Calculated properties

WC run on GaZn2Au, slab model of the (110) surface, roughly 7 Å in thickness, outermost Au sites occupied by Ni finished: workfunction = 4.42 eV
DFT-PBEsol run on Ni6Y2B in #225, (111) face, 13.4 Å thick finished: workfunction = 3.89 eV
SOGGA run on Zr2Ni7 in C2/m, (001) surface, 17.9 Å film finished: workfunction = 4.86 eV
rVV10 run on Nb3S4 in #164, two-dimensional structure, 1-layer finished: workfunction = 5.81 eV
DFT (r2SCAN) run on AuTa4 in #69, (010) face, 9.0 Å thick finished: workfunction = 4.76 eV
hybrid DFT (HSE06) run on Ta5Ga3, (100) film, about 10 Å thick, with Al for the outermost Ga finished: workfunction = 4.27 eV
hybrid DFT (HSE06) run on WTaS3Te, Sb dopant on a Te site in a sheet, 1/6 substitution (remark: doubtful) finished: workfunction = 5.90 eV
hybrid DFT (HSE06) run on Ti2ZrC3 in #139, (110) face, 4.4 Å thick (remark: doubtful) finished: workfunction = 3.35 eV
DFT (r2SCAN) run on Ta2AlO6 in P42/mnm, (100) surface, 4.6 Å film finished: workfunction = 3.89 eV
hybrid DFT (HSE06) run on Ga2Ru2La2C in #12, (010) face, 10.6 Å thick finished: workfunction = 3.48 eV
r2SCAN+D3(BJ)-ATM run on Mg4In5Ga in P-1, (100) surface, 10.2 Å film finished: workfunction = 3.82 eV
DFT-PBEsol run on HfMnIr2 in Fm-3m, (110) surface, 8.9 Å film finished: workfunction = 4.54 eV
HISS run on Co3PtPd2, (100) film, about 11 Å thick (on the ordered crystal's own axes) finished: workfunction = 4.45 eV
DFT (LDA) run on RhCaSi in #129, (100) face, 4.1 Å thick finished: workfunction = 3.56 eV
DFT (r2SCAN) run on Ni6CoHf2, slab model of the (001) surface, thickness t ≈ 12 Å (ordered-cell indices), Pt substitution at the outermost Ni sites (remark: doubtful) finished: workfunction = 5.26 eV
hybrid DFT (HSE06) run on Co3Al2Si in P4/mmm, (110) surface, 3.9 Å film (remark: doubtful: the result may owe much to the strain of another method's geometry) finished: workfunction = 4.40 eV
rev-vdW-DF2 run on VS2 (vanadium(IV) sulfide) in #64, two-dimensional structure, 1-layer finished: workfunction = 6.12 eV
optB88-vdW run on Y2CaAs2 in #127, (100) face, 7.8 Å thick (remark: doubtful) finished: workfunction = 3.05 eV
mTASK run on Ga12Mg in #204, (001) face, 3.9 Å thick finished: workfunction = 3.96 eV
hybrid DFT (HSE06) run on Ir2CoZn in I-4m2, (100) surface, 5.5 Å film finished: workfunction = 4.93 eV
DFT-PBEsol run on AlZn4, slab model of the (10-11) surface, approx. thickness: 10 Å, orientation: {733} (parent cubic basis) finished: workfunction = 4.23 eV
DFT-PBEsol run on Ti3Se in #63, (010) face, 9.4 Å thick finished: workfunction = 3.99 eV
DFT-PBEsol run on Ga5Co2Sr in #71, (100) face, 4.0 Å thick finished: workfunction = 3.39 eV
DFT (r2SCAN) run on NiHf2GeSi in #12, (010) face, 5.8 Å thick finished: workfunction = 4.36 eV
DFT (r2SCAN) run on Au2GeSb in #166, (11-20) face, 5.9 Å thick finished: workfunction = 4.75 eV
DFT (r2SCAN) run on Cu5PtSc6 in #65, (010) face, 20.5 Å thick finished: workfunction = 3.56 eV
HSE12 run on AlTi4SiC2 in #187, (11-20) face, 4.5 Å thick finished: workfunction = 3.57 eV
optPBE-vdW run on Ga6PdPtBa2 in #166, (11-20) face, 13.1 Å thick finished: workfunction = 3.77 eV
BEEF-vdW run on ε-Fe2N-type tungsten hemicarbide, (11-20) face, 7.8 Å thick finished: workfunction = 4.23 eV; vs experiment: W2C (phase not stated): work function 3.8 eV
DFT (LDA) run on V2Ru2Ga in Cmcm, (010) surface, 10.6 Å film finished: workfunction = 5.24 eV
HSEsol run on PtNb8 in #139, (110) face, 13.7 Å thick finished: workfunction = 4.62 eV
WC run on SnNiPdTi in #216, (110) face, 8.8 Å thick finished: workfunction = 4.21 eV